DFT results

According to PET-OMat-S (machine-learned potential), SrLaIr4 (F-43m) has a G_VRH of 52.15 GPa, a VRH Young's modulus of 140.4 GPa, a single-crystal elastic constant C11 of 211.0 GPa, a single-crystal elastic constant C12 of 122.1 GPa, a single-crystal elastic constant C44 of 58.01 GPa and a νH of 0.346.

According to SevenNet-0 (machine-learned potential), ZrZnGa (C2/m) has a G_VRH of 22.92 GPa, a VRH Young's modulus of 63.92 GPa, a νH of 0.394, a longitudinal wave speed cL in a polycrystal of 4.283 km/s, a polycrystalline transverse sound velocity of 1.790 km/s and a θD from elastic constants of 232.1 K.

At the GGA-PBEsol level, RbLiPdF6 (P312) shows a G_VRH of 11.98 GPa, a VRH Young's modulus of 31.27 GPa, a single-crystal elastic constant C11 of 42.82 GPa, a single-crystal elastic constant C12 of 18.27 GPa and a single-crystal elastic constant C13 of 18.43 GPa.

According to SevenNet-l3i5 (machine-learned potential), Sc4SiO8 (C2/m) has a G_VRH of 48.65 GPa, a VRH Young's modulus of 129.8 GPa, a νH of 0.334, a longitudinal wave speed cL in a polycrystal of 7.282 km/s, a polycrystalline transverse sound velocity of 3.638 km/s and a θD from elastic constants of 535.7 K.

According to MACE-MPA-0 (machine-learned potential), Mn6Al2GaSi3 (Immm) has a G_VRH of 61.25 GPa, a VRH Young's modulus of 157.1 GPa, a highest phonon frequency at q = 0 for the cell used in the calculation of 294.6 cm⁻¹, a νH of 0.282, a longitudinal wave speed cL in a polycrystal of 5.810 km/s and a polycrystalline transverse sound velocity of 3.201 km/s.

According to GGA-PBEsol, ScIn6GaN8 (P3m1) has a G_VRH of 54.97 GPa, a VRH Young's modulus of 146.0 GPa, a single-crystal elastic constant C11 of 221.4 GPa, a single-crystal elastic constant C12 of 109.5 GPa and a single-crystal elastic constant C13 of 95.17 GPa.

At the PET-OMAD-S (machine-learned potential) level, LuRuZn2 (I4/mmm) shows a G_VRH of 39.86 GPa, a VRH Young's modulus of 108.7 GPa, a single-crystal elastic constant C11 of 156.7 GPa, a single-crystal elastic constant C12 of 131.1 GPa, a single-crystal elastic constant C13 of 99.09 GPa and a single-crystal elastic constant C33 of 228.6 GPa.

At the PET-OMat-S (machine-learned potential) level, Ta4AuC2As (P-6m2) shows a G_VRH of 97.70 GPa, a VRH Young's modulus of 253.1 GPa, a single-crystal elastic constant C11 of 320.0 GPa, a single-crystal elastic constant C12 of 121.7 GPa, a single-crystal elastic constant C13 of 161.0 GPa and a single-crystal elastic constant C33 of 331.9 GPa.

According to GGA-PBEsol, GaAl4PSb4 (R3m) has a G_VRH of 31.36 GPa, a VRH Young's modulus of 79.62 GPa, a single-crystal elastic constant C11 of 103.9 GPa, a single-crystal elastic constant C12 of 35.91 GPa, a single-crystal elastic constant C13 of 31.09 GPa and a single-crystal elastic constant C33 of 113.8 GPa.

According to PET-OMAD-S+D3(BJ) (machine-learned potential), Ga2TeSe (Pm) has a G_VRH of 20.56 GPa, a VRH Young's modulus of 51.61 GPa, a highest phonon frequency at q = 0 for the cell used in the calculation of 295.4 cm⁻¹, a ΔE_mix vs. R3m GaSe and R3m GaTe of 14.23 meV/atom and a νH of 0.255.

According to MACE-MPA-0+D3(BJ) (machine-learned potential), Cs2PtS2 (Immm) has a G_VRH of 16.83 GPa, a VRH Young's modulus of 43.49 GPa, a νH of 0.292, a longitudinal wave speed cL in a polycrystal of 3.052 km/s, a polycrystalline transverse sound velocity of 1.655 km/s and a θD from elastic constants of 180.3 K.

According to MACE-MPA-0 (machine-learned potential), Y2CuAgC (P4/mmm) has a G_VRH of 36.21 GPa, a VRH Young's modulus of 93.66 GPa, a single-crystal elastic constant C11 of 133.5 GPa, a single-crystal elastic constant C12 of 41.07 GPa, a single-crystal elastic constant C13 of 43.07 GPa and a single-crystal elastic constant C33 of 160.6 GPa.

At the PET-OMat-S (machine-learned potential) level, WRuCo2 (P4/mmm) shows a G_VRH of 140.8 GPa, a VRH Young's modulus of 356.8 GPa, a single-crystal elastic constant C11 of 379.7 GPa, a single-crystal elastic constant C12 of 227.6 GPa, a single-crystal elastic constant C13 of 177.2 GPa and a single-crystal elastic constant C33 of 380.9 GPa.

According to GGA-PBEsol, Ag3SeO4F (P-43m) has a G_VRH of 3.20 GPa, a VRH Young's modulus of 9.46 GPa, a single-crystal elastic constant C11 of 76.63 GPa, a single-crystal elastic constant C12 of 71.77 GPa, a single-crystal elastic constant C44 of 3.85 GPa and a νH of 0.478.

According to PET-OMat-S (machine-learned potential), MnGaP2O8 (C2) has a G_VRH of 23.56 GPa, a VRH Young's modulus of 50.65 GPa, a νH of 0.075, a longitudinal wave speed cL in a polycrystal of 4.188 km/s, a polycrystalline transverse sound velocity of 2.838 km/s and a θD from elastic constants of 374.7 K.

According to PET-MAD-S 1.6 (machine-learned potential), AcSBr (P4/nmm) has a G_VRH of 16.78 GPa, a VRH Young's modulus of 45.52 GPa, a single-crystal elastic constant C11 of 76.21 GPa, a single-crystal elastic constant C12 of 52.36 GPa, a single-crystal elastic constant C13 of 31.04 GPa and a single-crystal elastic constant C33 of 93.50 GPa.

At the PET-OMAD-S (machine-learned potential) level, Ge3Si6C (R3m) shows a G_VRH of 48.68 GPa, a VRH Young's modulus of 123.7 GPa, a single-crystal elastic constant C11 of 151.8 GPa, a single-crystal elastic constant C12 of 56.89 GPa, a single-crystal elastic constant C13 of 50.26 GPa and a single-crystal elastic constant C33 of 194.7 GPa.

At the GGA-PBEsol level, K2Pd2PtTe4 (C2/m) shows a G_VRH of 5.33 GPa, a VRH Young's modulus of 14.55 GPa, a highest phonon frequency at q = 0 for the cell used in the calculation of 218.9 cm⁻¹, a νH of 0.365, a longitudinal wave speed cL in a polycrystal of 2.001 km/s and a polycrystalline transverse sound velocity of 0.923 km/s.

According to GGA-PBEsol, GaBP2 (Pmc21) has a G_VRH of 85.08 GPa, a VRH Young's modulus of 205.4 GPa, a νH of 0.207, a hardness (Vickers, empirical estimate) of 12.85 GPa, a longitudinal wave speed cL in a polycrystal of 7.747 km/s and a polycrystalline transverse sound velocity of 4.709 km/s.

According to PET-OMAD-S (machine-learned potential), Li2HgI4 (P-42m) has a G_VRH of 4.49 GPa, a VRH Young's modulus of 11.89 GPa, a single-crystal elastic constant C11 of 14.26 GPa, a single-crystal elastic constant C12 of 7.88 GPa, a single-crystal elastic constant C13 of 10.55 GPa and a single-crystal elastic constant C33 of 16.59 GPa.

At the PET-OMat-S+D3(BJ) (machine-learned potential) level, InAl6P4Sb3 (Cm) shows a G_VRH of 33.95 GPa, a VRH Young's modulus of 87.01 GPa, a highest phonon frequency at q = 0 for the cell used in the calculation of 434.5 cm⁻¹, a νH of 0.282, a hardness (Vickers, empirical estimate) of 5.126 GPa and a longitudinal wave speed cL in a polycrystal of 5.454 km/s.

At the PET-MAD-S 1.6 (machine-learned potential) level, Mg2PtZn (P4/mmm) shows a G_VRH of 41.50 GPa, a VRH Young's modulus of 108.0 GPa, a νH of 0.301, a longitudinal wave speed cL in a polycrystal of 4.270 km/s, a polycrystalline transverse sound velocity of 2.279 km/s and a θD from elastic constants of 300.4 K.

At the SevenNet-0 (machine-learned potential) level, Ag2ZnI4 (I-4) shows a G_VRH of 5.50 GPa, a VRH Young's modulus of 14.24 GPa, a single-crystal elastic constant C11 of 17.21 GPa, a single-crystal elastic constant C12 of 11.04 GPa, a single-crystal elastic constant C13 of 8.60 GPa and a single-crystal elastic constant C33 of 14.47 GPa.

According to MACE-MPA-0+D3(BJ) (machine-learned potential), SnZr2S3Se3 (P3m1) has a G_VRH of 23.54 GPa, a VRH Young's modulus of 59.03 GPa, a single-crystal elastic constant C11 of 123.9 GPa, a single-crystal elastic constant C12 of 31.08 GPa, a single-crystal elastic constant C13 of 8.81 GPa and a single-crystal elastic constant C33 of 52.88 GPa.